DFT results

Formula  Method  Remark  Result
gas-phase reaction [ZnClBr]2 → 2 ZnClBr  ωB97M-V//PBE0-D3(BJ)  not checked against measurements  ΔH_diss at 298 K 86.7 kJ/mol; G(products) − G(reactants) at 298 K and 1 bar 43 kJ/mol; G(products) − G(reactants) at 500 K and 1 bar 11 kJ/mol; G(products) − G(reactants) at 700 K and 1 bar -21 kJ/mol
gas-phase reaction Zr2F8 → 2 ZrF4  RPBE//PBE0-D3(BJ)  not checked against measurements  heat of dissociation at 298 K 33.1 kJ/mol
the gas-phase reaction [BMe2I]2 → 2 BMe2I  ωB97M-V//PBE0-D3(BJ)  not checked against measurements  ΔH_diss at 298 K 3.3 kJ/mol; G(products) − G(reactants) at 298 K and 1 bar -59 kJ/mol; G(products) − G(reactants) at 500 K and 1 bar -100 kJ/mol; G(products) − G(reactants) at 700 K and 1 bar -140 kJ/mol
gas-phase reaction [Bi(OiPr)3]2 → 2 Bi(OiPr)3  ωB97M(2)//PBE0-D3(BJ)  not checked against measurements  ΔH_diss at 298 K 83.4 kJ/mol